{"compound": "AlPdLu", "space_group": "P6̄2m, hexagonal", "method": "PBEsol + Boltzmann transport", "remark": "the same calculation in r2SCAN missed its lab check; the lattice has imaginary phonons at 295 K in one or more functionals", "phonon-limited resistivity at 295 K (along a) [μΩ cm]": 38.3, "phonon-limited resistivity at 295 K (along c) [μΩ cm]": 16.8, "phonon-limited resistivity at 295 K (averaged over directions) [μΩ cm]": 26.8}
{"compound": "P21/c ZrO₂ with 6.25% of the cations replaced by Fe, charge-balanced by O vacancies at 1.56% site concentration", "system": "relaxed lattice parameters and positions (zero stress), one Zr₃₀Fe₂O₆₃ SQS, no configurational averaging", "method": "PBEsol", "mean static permittivity (at fixed strain)": 21.2, "lowest principal static permittivity (at fixed strain)": 17.9, "middle principal static permittivity (at fixed strain)": 22.0, "highest principal static permittivity (at fixed strain)": 23.6}
{"compound": "adsorbed antimony cluster of 4 atoms on clean distorted cubic TaN(100)", "system": "lowest-energy geometry found, no chemical reaction with the support", "method": "PBEsol", "remark": "the same calculation in r2SCAN+rVV10 missed its lab check; a soft, vacancy-free slab, unlike the real crystal", "binding energy per atom against isolated adatoms (positive if bound) [eV]": 0.38, "energy to detach one atom as an isolated adatom [eV]": 0.64, "binding energy per atom against free atoms (positive if bound) [eV]": 3.63, "energy to split into adsorbed clusters of 2 and 2 atoms [eV]": 0.60}
{"compound": "low-density a-InGaZnO₄ (ρ = 5.53 g/cm³)", "system": "In atom (bonded to 5 O at 2.10 to 2.17 Å), defect-free, melt-quenched sample 2", "method": "HSE06 on r2SCAN geometries", "remark": "such values missed their lab check, which had only other elements; a learned potential made the glass; the sign means little, as η is near 1", "quadrupole coupling C_Q of ¹¹⁵In [MHz]": 228}
{"compound": "SiO₂(101) surface (α-cristobalite) bearing 4.9 OH/nm² as single silanols", "system": "reaction O-HfCl3* + MeOH → O-HfCl2(OMe)* + HCl (co-reactant's ligand exchange; following O-H* + HfCl4 → O-HfCl3* + HCl; the grafted Hf is bonded to one O and one OH of the surface), slab model with a 1.63 nm² lateral cell", "method": "HSE06-D3(BJ)//r2SCAN+rVV10", "remark": "r2SCAN+rVV10 missed its lab check on barriers", "activation barrier (from the adsorbed state) [eV]": 1.06, "transition-state energy (relative to the separated reactants) [eV]": -0.04, "reverse barrier (from the adsorbed products) [eV]": 0.11, "overall barrier (largest rise from any state to a later one, desorption included) [eV]": 1.31}
{"compound": "H_O (one H on an O site) in amorphous In-Ga-Zn oxide with In:Ga:Zn = 1:1:2", "system": "Zn–H–Zn bridge in charge state +1, bonds of 1.67 and 1.70 Å, min. H···O separation 2.74 Å", "method": "r2SCAN", "remark": "a learned potential made the glass; this method's wavenumbers just missed their lab check", "highest harmonic wavenumber of H [cm-1]": 1413, "Bader charge of H [e]": -0.42}
{"compound": "Si + Cr system (two neutral atoms in free space)", "system": "lowest-energy electronic solution found, vs. two non-interacting atoms", "method": "scalar-relativistic ωB97M-V", "remark": "not checked against measurements", "interaction energy (0.15 Å apart) [eV]": 11461.1, "interaction energy (0.2 Å apart) [eV]": 6554.4, "interaction energy (0.25 Å apart) [eV]": 4173.2, "interaction energy (0.3 Å apart) [eV]": 2806.8, "interaction energy (0.35 Å apart) [eV]": 1901.1, "interaction energy (0.4 Å apart) [eV]": 1327.3}
{"compound": "the gas-phase reaction GaH → Ga + H", "method": "ωB97M-V//PBE0-D3(BJ)", "remark": "not checked against measurements", "bond dissociation enthalpy at 298 K [kJ/mol]": 274.3, "Gibbs energy of reaction at 298 K and 1 bar [kJ/mol]": 249, "Gibbs energy of reaction at 500 K and 1 bar [kJ/mol]": 231, "Gibbs energy of reaction at 700 K and 1 bar [kJ/mol]": 212}